Formula, Symmetry, Functional, Calculated smallest direct gap [eV]
SrCaLu4O8, Amm2, mBJ, 4.789